DFT results

When Au3K2RbP2 (R-3m, No. 166) is calculated with HSE, the theoretical least direct gap is 1.66 eV. When Ca9In3O2 (P-3m1) is calculated with r²SCAN, the density is 3.40 g/cm³, the energy above competing phases is 24 meV/atom, the cohesive energy is 3.48 eV/atom and the states at Fermi level is 0.48 per eV per atom. We ran r²SCAN on rhombohedral nickel carbide and found that its magnetic moment is 0.00 μB/atom. When tetragonal Ag<sub>2</sub>BeSnTe<sub>4</sub> (I-4) is calculated with r²SCAN, the density is 5.85 g/cm³, the energy above competing phases is -4 meV/atom and the cohesive energy is 2.98 eV/atom. We ran r2SCAN+rVV10 on tetragonal ZnSnBi<sub>2</sub> (213) (I-42d) and found that its surface energy is 0.57 J/m2. When the (331) surface of RhIrIn2 (Fm-3m) is calculated with r²SCAN, the surface energy is 1.34 J/m2. When orthorhombic magnesium tantalate (Pbcn) is calculated with G0W0 from r2SCAN (with r2SCAN's spin-orbit coupling added), the theoretical least direct gap by G0W0 with spin-orbit coupling is 6.49 eV and the theoretical excess of the least direct gap over the band gap by G0W0 with spin-orbit coupling is 0.04 eV. When Ruddlesden-Popper Ba<sub>2</sub>RuO<sub>4</sub> is calculated with r2SCAN, with independent particles, the film's extinction coefficient k at 248 nm is 0.53 and the film's refractive index n at 248 nm is 2.41.